DFT results

At the HSE06 level, the arsenic vacancy with added fluorine near the interface of pseudomorphic In0.5Ga0.5As on InP(001) (0.8 Å from interface 1 on the In0.5Ga0.5As side) (remark: one site in one model; its depth differs with its charge; not checked against measurements) shows a F binding energy, interstitial reference 8.2 Å into the In0.5Ga0.5As (positive = bound), EF at the In0.5Ga0.5As midgap of 1.99 eV and a ΔEb (positive if bound) with respect to F_i 8.2 Å deep in the In0.5Ga0.5As, EF = E_CBM(In0.5Ga0.5As) of 1.99 eV.